D03 Fe<sub>3</sub>Co, Li interstitial / r2SCAN / Li binding energy (one added atom) -4.85 eV / single-Li insertion potential -4.85 V / ΔV on adding one Li atom 13.7 Å^3 / change in total magnetization of the cell upon insertion of one Li atom 0.42 Bohr magnetons
orthorhombic Nb<sub>3</sub>AlC (Cmcm, orthorhombic), Li interstitial / r2SCAN / Li binding energy (one added atom) -3.24 eV / single-Li insertion potential -3.24 V / ΔV on adding one Li atom 11.8 Å^3 / change in total magnetization of the cell upon insertion of one Li atom 0.00 Bohr magnetons
Mg17GaAl11 (Cm), interstitial Li / r2SCAN / Li binding energy (one added atom) -0.95 eV / single-Li insertion potential -0.95 V / ΔV on adding one Li atom 20.2 Å^3 / change in total magnetization of the cell upon insertion of one Li atom 0.00 Bohr magnetons
monoclinic W<sub>11</sub>Mo<sub>5</sub> (Pm, monoclinic), Li interstitial / r2SCAN / Li binding energy (one added atom) -6.05 eV / single-Li insertion potential -6.05 V / ΔV on adding one Li atom 10.3 Å^3 / change in total magnetization of the cell upon insertion of one Li atom 0.00 Bohr magnetons
rhombohedral YHfN<sub>2</sub> (R-3m, rhombohedral), Li interstitial / r2SCAN / Li binding energy (one added atom) -3.77 eV / single-Li insertion potential -3.77 V / ΔV on adding one Li atom 8.2 Å^3 / change in total magnetization of the cell upon insertion of one Li atom 0.00 Bohr magnetons
Zr5Al3N (P63/mcm), interstitial Li / r2SCAN / Li binding energy (one added atom) -1.93 eV / single-Li insertion potential -1.93 V / ΔV on adding one Li atom 12.8 Å^3 / change in total magnetization of the cell upon insertion of one Li atom 0.00 Bohr magnetons
tetragonal Nb<sub>8</sub>Ni<sub>2</sub>PdSb<sub>4</sub> (I-42m, tetragonal), Li interstitial / r2SCAN / Li binding energy (one added atom) 0.73 eV / single-Li insertion potential 0.73 V / ΔV on adding one Li atom 5.6 Å^3 / change in total magnetization of the cell upon insertion of one Li atom 0.00 Bohr magnetons
Zn5Te4Se (P3m1), interstitial Li / r²SCAN+rVV10 (remark: may include the filling of a band) / Li binding energy (one added atom) -0.26 eV / single-Li insertion potential -0.26 V